Simulation summary

| Compound | System | Functional | Remark | ΔG (separated reactants → TS4, Si–O bond forms, T = 25 °C) [kJ/mol] | Relative Gibbs energy of intermediate 5 (adduct, 25 °C, separated reactants = 0) [kJ/mol] | Gibbs energy of the fifth transition state relative to the separated reactants (Si-N breaks and H transfer, 25 °C) [kJ/mol] | Free energy of the product complex with respect to the isolated reactants at 25 °C [kJ/mol] |
|---|---|---|---|---|---|---|---|
| Si(NH₂)F₂-NH₂ + H₃O⁺ acid hydrolysis reaction in water (Si–N cleavage, silicon nitride cluster model) | 3 further explicit waters, etchant at 1 mol/L, associative path | DLPNO-CCSD(T)/CBS//B3LYP-D4 plus ωB97M-V/SMD solvation | this method missed its lab check | -48.8 | -74.4 | -12.9 | -113.7 |